DFT results

We ran DFT (r2SCAN) on a Ti dopant on a Mo site in Chevrel-phase BiMo$_{6}$Se$_{8}$ (sublattice concentration 1/12) and found that its doped-site bond distance d$_{avg}$, averaged over the 9 nearest neighbours is 2.749 Å.
When a Hf dopant on a Sr site (9-fold site) in n = 2 Ruddlesden–Popper Ti$_{2}$Sr$_{3}$O$_{7}$ (16.7% Hf doping) is calculated with DFT (r2SCAN) (remark: doubtful: a label or description may not fit the structure that was computed), the doped-site bond distance d$_{avg}$, averaged over the 9 nearest neighbours is 2.466 Å.